First-principles data

1. FrNaPbF6 in P312: HSE06 computed energy band gap 5.55 eV
2. Th-Fe compound Th₇Fe₃ in P6₃mc: r2SCAN electric field gradient (EFG) Vzz at iron nuclei -3.85 ×10²¹ V/m², ηQ(Fe) 0.68
3. Na2AgSnBr5 in Cmc21: r2SCAN+rVV10 average atomic basin volume of sodium from Bader analysis 10.9 Å^3, average atomic basin volume of silver from Bader analysis 23.1 Å^3, average atomic basin volume of tin from Bader analysis 22.7 Å^3, average atomic basin volume of bromine from Bader analysis 39.1 Å^3
4. RaCaCl₄ (radium calcium chloride) in P2/c: HSE06 computed energy band gap 6.57 eV